DFT results

| compound | space group | method | result |
|---|---|---|---|
| LiSr₃TaO₆ | R3̄c | GW (G₀W₀@r2SCAN) | calculated band-gap energy 6.12 eV |
| PdPtZn4 | C2/m | r2SCAN | E_form -0.45 eV per atom |
| LiFeP | P4/nmm | r2SCAN | net magnetization 0.00 μ_B/atom |
| Ni₄IrZn₃ | Pmma | r2SCAN | product of resistivity and electron mean free path along the least favourable axis 32.1 ×10⁻¹⁶ Ω m² |
| Mg5Pd6Cu | Immm | r2SCAN | colour parameter L* 82; CIE 1976 a* coordinate 3; yellowness (b*) 5; CIELAB chroma C* 6 |
| WRh₅Pt₂ | I4/mmm | r2SCAN | small-sphere absorption in water over the 400–700 nm range 7.6 μm²/μm³; small-sphere absorption in water over the 700–1350 nm range 2.0 μm²/μm³ |
| In₂Se₂S | C2/m | r2SCAN+rVV10 | bulk/shear modulus ratio 1.60; longitudinal acoustic velocity 2.90 km s⁻¹; sound velocity vT (shear mode) 1.69 km s⁻¹; average sound speed v_avg 1.88 km s⁻¹; θD 186 K; minimum lattice thermal conductivity 0.39 W/m·K |
| C15 cerium dialuminide | - | r2SCAN | 5d orbital population per Ce atom (occupied states) 2.4; normalized first moment of the occupied Ce 5d projected density of states about EF -2.07 eV; 4f orbital population per Ce atom (occupied states) 1.1; normalized first moment of the occupied Ce 4f projected density of states about EF -0.43 eV; 3p orbital population per Al atom (occupied states) 2.0; normalized first moment of the occupied Al 3p projected density of states about EF -2.87 eV |